We ran r2SCAN+D3(BJ) on a freestanding sheet of hexagonal ordered GaTe₀.₅Se₀.₅ in P6₃mc (number of layers: 1) and found that its electron effective mass is 0.17 electron masses.

We ran TASK on tetragonal Al₂SnTe in I-42d and found that its electron effective mass is 0.35 electron masses.

We ran HSE06 on Tl3OAt in P63/mmc and found that its electron effective mass is 0.23 electron masses.

When orthorhombic Ca₂VO₄ in Pbam is calculated with r2SCAN+D3(BJ)-ATM (remark: doubtful), the electron effective mass is 4.41 electron masses.

When a freestanding sheet of monoclinic CrPS₃Te in C2/m (2-layer stack) is calculated with rVV10, the electron effective mass is 0.47 electron masses.

We ran r2SCAN+D3(BJ) on a freestanding sheet of monoclinic LiTlCl₄ in C2/m (3-layer stack) and found that its electron effective mass is 0.51 electron masses.

When orthorhombic SrYAgSSe₂ in Cmcm is calculated with PBEsol, the electron effective mass is 0.64 electron masses.

When orthorhombic ordered Hg₀.₂Zn₀.₈Te in Imm2 is calculated with r2SCAN, the electron effective mass is 0.09 electron masses.